Calculated properties

When Cs4BaSr3Sb3AsO12 in R3 is calculated with G0W0 with spin-orbit coupling, the calculated band-gap energy is 5.64 eV. We ran r2SCAN+rVV10 on Li3Mg2Cu3Ge2Si in Imm2 and found that its calculated band-gap energy is 0.00 eV.